First-principles data

At the r2SCAN with spin–orbit coupling level, free carriers (electrons) in magnesium hafnium titanium nitride Mg3Hf2TiN6 in C2/m (remark: The undoped crystal's own electrons and holes change the coefficient by 10 μV/K or more up to 10¹⁸ per cm³ at 900 K, and the second set's often at heavier doping and lower temperature too. Those values hang on the gap, and on giving electrons and holes the same relaxation time. r2SCAN usually makes a gap too narrow. HSE06 gives these bands a gap of 1.73 eV) shows a Seebeck coefficient at room temperature and a carrier concentration of 1e+18 cm⁻³ of -489 μV K⁻¹, a Seebeck coefficient at room temperature and a carrier concentration of 1e+19 cm⁻³ of -299 μV K⁻¹, a Seebeck coefficient at room temperature and a carrier concentration of 1e+20 cm⁻³ of -145 μV K⁻¹ and a Seebeck coefficient at room temperature and a carrier concentration of 1e+21 cm⁻³ of -41 μV K⁻¹.